DFT results

Within r2SCAN ΔSCF on r2SCAN+rVV10 geometries, a surface O atom (bonded to 3 Hf, and to Hf of the adsorbate; 1.3 Å below the adsorbate-free surface's top heavy atom) beside the adsorbed product of the step O-Hf(NMe2)3* → O-Hf(NMe2)(NMeCH2)* + HNMe2 (earlier: Hf(NMe2)4 binds at O-H and loses NMe2 as HNMe2) on hydroxylated monoclinic HfO2(-111), with 2.3 terminal OH and 2.3 bridging OH per nm² (coverage 0.76 per nm²) (remark: its lab check passed, but had no case like this; the product may have lower forms) is found to have an O 1s BE (vs. E_vac of the adsorbate-free surface, one-point calibration to experiment) of 535.50 eV, a binding energy offset of the oxygen 1s photoemission peak from the substrate's own peak of 0.30 eV, an initial-state component of the O 1s binding energy shift with respect to the substrate line of 0.27 eV and a final-state contribution to the O 1s core-level shift relative to the substrate peak of 0.03 eV.